* Cd3HgSb4As4 (R3m, rhombohedral), under biaxial strain of +1.5% in the (0001) plane: AM05 (remark: doubtful) E(ε) − E(0) 2.489 meV atom⁻¹
* InGa4P4Sb (R3m, rhombohedral), under +4.5% shear between [11-20] and [1-100]: PET-MAD-S 1.6 (machine-learned potential) E(ε) − E(0) 6.078 meV atom⁻¹, shear stress component 1.896 GPa
* HfZrGe2O8 (I-4m2, tetragonal), +1.6% equibiaxial strain in (100), other strain components zero: PET-MAD-S 1.6 (machine-learned potential) E(ε) − E(0) 10.07 meV atom⁻¹, mean biaxial stress (tension positive) 8.279 GPa
* ordered Ge0.625Si0.375 (Cm, monoclinic), under biaxial strain of -1% in the (010) plane: PBEsol E(ε) − E(0) 2.443 meV atom⁻¹, mean biaxial stress (tension positive) -1.830 GPa
* Si6CSn2Ge3 (C2, monoclinic), under biaxial strain of -0.8% in the (001) plane: PBEsol E(ε) − E(0) 1.326 meV atom⁻¹, mean biaxial stress (tension positive) -1.319 GPa
* CdIn4P4Se (R3m, rhombohedral), under +2.4% shear between [1-100] and [11-20]: r2SCAN E(ε) − E(0) 1.594 meV atom⁻¹, shear stress component 0.808 GPa
* MnCo2Ga3 (P4/mmm), -2.4% biaxial strain in the (110) plane: PET-OMat-S (machine-learned potential) E(ε) − E(0) 11.06 meV atom⁻¹, mean biaxial stress (tension positive) -6.195 GPa
* manganese cobalt germanide Mn2CoGe (F-43m, cubic), under +1.5% shear between [110] and [001]: MACE-MPA-0 (machine-learned potential) E(ε) − E(0) 1.178 meV atom⁻¹, shear stress component 2.118 GPa